| Compound | Space group | Case | Theory | Remark | Distance between the Pt-Pt neighbours that the load stretches most (at 17.5% tensile strain) [Å] | Distance between the Pt-Pt neighbours that the load stretches most (at 20% tensile strain) [Å] | Distance between the Pt-Pt neighbours that the load stretches most (at 22.5% tensile strain) [Å] | Distance between the Pt-Pt neighbours that the load stretches most (at 25% tensile strain) [Å] | Distance between the Pt-Pt neighbours that the load stretches most (at 27.5% tensile strain) [Å] | Distance between the Pt-Pt neighbours that the load stretches most (at 30% tensile strain) [Å] |
|---|---|---|---|---|---|---|---|---|---|---|
| diplatinum silicide (Pt2Si) | I4/mmm | stretched along [001], otherwise unconstrained | r2SCAN meta-GGA | past the first instability in r2SCAN | 3.501 | 3.575 | 3.650 | 3.724 | 3.799 | 3.873 |